Calculated properties

LAK on r2SCAN geometries gives an In atom (bonded to 5 O; 3.22 Å from the defect) at interstitial H (charge +1; as a hydroxyl; nearest metals Ga at 2.3 Å, Zn at 2.5 Å, In at 2.6 Å, Ga at 3.0 Å and In at 3.2 Å) in amorphous indium gallium zinc oxide with an atomic ratio of In:Ga:Zn = 2:3:1 (remark: such values missed their lab check, which had only other elements; a learned potential made the glass; the sign means little, as η is near 1) an indium-115 quadrupolar coupling C_Q of -128 MHz. PBEsol ΔSCF on r2SCAN geometries predicts that the lithium interstitial complexed with a calcium-on-hafnium substitution in monoclinic hafnium oxide [P2<sub>1</sub>/c] (charge -1, atom: O with 2 Hf at 1.99 to 2.07 Å, 1 Li at 2.04 Å and 1 Ca at 2.26 Å, 2.0 Å from the defect) (remark: such values missed their lab check) has an O 1s binding energy shift with respect to the corresponding site in the pristine bulk of -0.61 eV and an O 1s core-level binding energy shift relative to the average over O sites in the perfect crystal of -0.85 eV.